| compound | symmetry | case | functional | result |
|---|---|---|---|---|
| AgBiOCl2 | Cmcm, No. 63 | two-dimensional (2D) nanosheet, 1-layer | rev-vdW-DF2 | cleavage energy 0.91 J/m2 |
| chalcopyrite CuGaSe2 | I-42d | neutral Ga vacancy, 32-atom cell | PBEsol | mean outward shift of the defect site's first shell of neighbours -0.169 Å; largest shift of a host atom 0.173 Å |
| ordered Si0.375Ge0.625 | P-43m, No. 215 | - | PBE | volume 22.6 Å³/atom |
| Sn2Cd2SSe3 | Pm | Ga substituting for Cd (next to 6 Se), 25% Ga | rev-vdW-DF2 | density of states within about 0.4 eV of the Fermi level 0.188 states/eV per atom |